Fr$_{4}$PoSe (P4/mmm) by r2SCAN+rVV10 -> zz component of the Fr electric-field-gradient tensor in its principal axis system 6.89 ×10²¹ V/m², francium electric field gradient (EFG) asymmetry parameter 0.47, zz component of the Po electric-field-gradient tensor in its principal axis system 3.53 ×10²¹ V/m², polonium electric field gradient (EFG) asymmetry parameter 0.00, zz component of the Se electric-field-gradient tensor in its principal axis system -0.72 ×10²¹ V/m², selenium electric field gradient (EFG) asymmetry parameter 0.00
Ca$_{3}$CuAg (P2$_{1}$/m) by r2SCAN meta-GGA -> zz component of the Cu electric-field-gradient tensor in its principal axis system -2.89 ×10²¹ V/m², copper electric field gradient (EFG) asymmetry parameter 0.81, magnitude of the Cu quadrupole coupling constant 15.3 MHz, frequency of the uppermost Cu NQR line 8.48 MHz, zz component of the Ag electric-field-gradient tensor in its principal axis system -3.42 ×10²¹ V/m², silver electric field gradient (EFG) asymmetry parameter 0.35
VNi (Pmma) by r2SCAN meta-GGA -> zz component of the V electric-field-gradient tensor in its principal axis system -0.99 ×10²¹ V/m², vanadium electric field gradient (EFG) asymmetry parameter 0.68, magnitude of the V quadrupole coupling constant 1.25 MHz, frequency of the uppermost V NQR line 0.254 MHz, zz component of the Ni electric-field-gradient tensor in its principal axis system -0.76 ×10²¹ V/m², nickel electric field gradient (EFG) asymmetry parameter 0.91
Ba$_{3}$Al$_{2}$Si$_{3}$ (Cmcm) by r2SCAN meta-GGA -> zz component of the Al electric-field-gradient tensor in its principal axis system 0.86 ×10²¹ V/m², aluminum electric field gradient (EFG) asymmetry parameter 0.42, magnitude of the Al quadrupole coupling constant 3.04 MHz, frequency of the uppermost Al NQR line 0.883 MHz
BaLa$_{2}$MnS$_{5}$ (I4/mcm) by r2SCAN meta-GGA -> zz component of the Ba electric-field-gradient tensor in its principal axis system -3.18 ×10²¹ V/m², barium electric field gradient (EFG) asymmetry parameter 0.00, magnitude of the Ba quadrupole coupling constant 18.2 MHz, frequency of the uppermost Ba NQR line 9.08 MHz, zz component of the La electric-field-gradient tensor in its principal axis system -3.86 ×10²¹ V/m², lanthanum electric field gradient (EFG) asymmetry parameter 0.13
Y2Cu2Sn (Immm) by r2SCAN meta-GGA -> zz component of the Y electric-field-gradient tensor in its principal axis system -2.66 ×10²¹ V/m², yttrium electric field gradient (EFG) asymmetry parameter 0.84, zz component of the Cu electric-field-gradient tensor in its principal axis system 2.33 ×10²¹ V/m², copper electric field gradient (EFG) asymmetry parameter 0.79, magnitude of the Cu quadrupole coupling constant 12.4 MHz, frequency of the uppermost Cu NQR line 6.80 MHz
La$_{2}$Rh$_{4}$GeSb$_{3}$ (P$\bar{4}$m2) by r2SCAN meta-GGA -> zz component of the La electric-field-gradient tensor in its principal axis system 1.51 ×10²¹ V/m², lanthanum electric field gradient (EFG) asymmetry parameter 0.68, magnitude of the La quadrupole coupling constant 7.54 MHz, frequency of the uppermost La NQR line 1.54 MHz, zz component of the Ge electric-field-gradient tensor in its principal axis system -8.00 ×10²¹ V/m², germanium electric field gradient (EFG) asymmetry parameter 0.00
TaRh$_{2}$Zn (I4/mmm) by r2SCAN meta-GGA -> zz component of the Ta electric-field-gradient tensor in its principal axis system -3.51 ×10²¹ V/m², tantalum electric field gradient (EFG) asymmetry parameter 0.00, magnitude of the Ta quadrupole coupling constant 269 MHz, frequency of the uppermost Ta NQR line 57.6 MHz, zz component of the Rh electric-field-gradient tensor in its principal axis system 2.58 ×10²¹ V/m², rhodium electric field gradient (EFG) asymmetry parameter 0.00